According to TPSS, W2TiMoSi4 [Pm] has a density of states N(E) averaged over approximately E_F ± 0.2 eV of 0.513 states/eV per atom.